Computed values

crystal	case	theory	remark	Rh 3d5/2 core-level binding energy relative to E_F (calibrated against one experimental peak) [eV]	XPS chemical shift of Rh 3d5/2 from the substrate component [eV]	initial-state component of the Rh 3d5/2 binding energy shift with respect to the substrate line [eV]	final-state contribution to the Rh 3d5/2 core-level shift relative to the substrate peak [eV]
uncovered (111) face of rhodium	surface Rh atom (bonded to 9 Rh, and to N of the adsorbate; 0.1 Å above the adsorbate-free surface's top heavy atom) beside reacted SiH(NMe2)3 (split into C6H18N3Si (on Rh) and H (on Rh)), adsorbed at a surface density of 1.01 × 10¹⁴ per cm²	r²SCAN ΔSCF on r²SCAN+rVV10 geometries	its lab check passed, but had no case like this; other products may be lower	307.17	-0.05	-0.22	0.17